DFT results

tetragonal manganese aluminum gallium germanide Mn₄Al₃GaGe₄ (I4mm, #107) was studied in SOGGA, where its formation energy equals -0.2 eV per atom. orthorhombic scandium platinum germanide Sc₂Pt₅Ge (Pbam, #55) was studied in optB88-vdW (remark: doubtful: it includes the strain energy of another functional's geometry), where its formation energy equals -1.0 eV per atom.